Computed values

Al2GaP2As in I4mm, no. 107; MACE-MPA-0 (machine-learned potential); shear modulus (Hill average) 45.92 GPa; Young's modulus (Hill average) 118.6 GPa; elastic constant C11 158.4 GPa; elastic constant C12 80.24 GPa; elastic constant C13 53.10 GPa; elastic constant C33 164.7 GPa
ZrMnSb in P4/nmm, no. 129; MACE-MPA-0 (machine-learned potential) (remark: doubtful: it relaxed to a cell whose proportions differ from the given one's by over 8%); shear modulus (Hill average) 42.34 GPa; Young's modulus (Hill average) 111.1 GPa; elastic constant C11 134.2 GPa; elastic constant C12 80.97 GPa; elastic constant C13 74.91 GPa; elastic constant C33 155.6 GPa
Nb3Al2Mo4 in P-3m1, no. 164; MACE-MPA-0 (machine-learned potential); shear modulus (Hill average) 56.80 GPa; Young's modulus (Hill average) 155.3 GPa; elastic constant C11 277.3 GPa; elastic constant C12 155.6 GPa; elastic constant C13 143.3 GPa; elastic constant C33 318.1 GPa
EuNi2Ga in P63/mmc, no. 194; SevenNet-l3i5 (machine-learned potential); shear modulus (Hill average) 32.37 GPa; Young's modulus (Hill average) 84.41 GPa; elastic constant C11 157.6 GPa; elastic constant C12 70.78 GPa; elastic constant C13 30.11 GPa; elastic constant C33 99.61 GPa
Ba2HfSTe2Se in Immm, no. 71; PET-MAD-S 1.6 (machine-learned potential); shear modulus (Hill average) 25.27 GPa; Young's modulus (Hill average) 64.08 GPa; Poisson's ratio (Hill average) 0.268; longitudinal speed of sound in a polycrystal 3.651 km/s; transverse speed of sound in a polycrystal 2.056 km/s; elastic Debye temperature 213.4 K
Y2Ga3 in Cmcm, no. 63; PET-OMat-S (machine-learned potential); shear modulus (Hill average) 44.33 GPa; Young's modulus (Hill average) 109.0 GPa; Poisson's ratio (Hill average) 0.230; longitudinal speed of sound in a polycrystal 4.699 km/s; transverse speed of sound in a polycrystal 2.784 km/s; elastic Debye temperature 325.3 K
W2RuCo2Si4 in P3m1, no. 156; PBEsol; shear modulus (Hill average) 89.06 GPa; Young's modulus (Hill average) 234.9 GPa; elastic constant C11 346.5 GPa; elastic constant C12 170.6 GPa; elastic constant C13 135.8 GPa
CdMg5Se6 in P3m1, no. 156; r2SCAN; shear modulus (Hill average) 17.40 GPa; Young's modulus (Hill average) 46.84 GPa; elastic constant C11 79.36 GPa; elastic constant C12 38.80 GPa; elastic constant C13 33.48 GPa